Simulation summary

crystal, system, method, remark, ¹⁷O C_Q [MHz], asymmetry parameter η of the electric field gradient tensor
am-InGaZnO4, "O atom (bonded to 1 In, 2 Ga and 1 Zn; 2.78 Å from the defect) at an O vacancy holding two H (charge +2; as one H on metal and a hydroxyl; the missing O was bonded to 2 Ga and 1 Zn; nearest metals Ga at 1.8 Å, Ga at 1.9 Å, Zn at 2.5 Å, Zn at 3.9 Å and Ga at 3.9 Å)", r2SCAN, such values missed their lab check; a learned potential made the glass, 3.61, 0.84